Simulation summary

Q: What does r2SCAN+rVV10 give for C14H16N2O6S2 (space group P21/c)?
A: The effective mass of electrons is 11.00 m_0.

Task: estimate the r2SCAN+rVV10 result for Ba₂SnSb₂ (space group No. 36).
Answer: bulk-to-shear modulus ratio 1.93, longitudinal speed of sound 3.10 km s⁻¹, transverse wave speed c_T 1.72 km s⁻¹, average elastic wave velocity v_m 1.91 km s⁻¹, T_Debye 170 K and glass limit of κ_lat 0.32 W/m·K